DFT results

Compound, Symmetry, Functional, Excess of the least direct gap over the band gap by HSE06 with spin-orbit coupling [eV], Narrowing of HSE06's band gap by spin-orbit coupling [eV]
chalcopyrite magnesium germanium arsenide, -, HSE06 with spin-orbit coupling, 0.00, 0.06
HfSnO4, "P2/c, no. 13", HSE06 with spin-orbit coupling, 0.05, 0.00
bismuth tungstate (Bi2WO6), "Aea2, no. 41", HSE06 with spin-orbit coupling, 0.00, 0.04
K2Ga(CO3)(PO4), "P2_1/m, no. 11", HSE06 with spin-orbit coupling, 0.00, 0.00
zinc-blende aluminum arsenide, -, HSE06 with spin-orbit coupling, 0.85, 0.11
lithium hexafluorogermanate (Li2GeF6), "P321, no. 150", HSE06 with spin-orbit coupling, 0.00, 0.00
digallium pentatelluride (Ga2Te5), "I4/m, no. 87", HSE06 with spin-orbit coupling, 0.04, 0.08
KLiP2O6, "C2/c, no. 15", HSE06 with spin-orbit coupling, 0.00, 0.00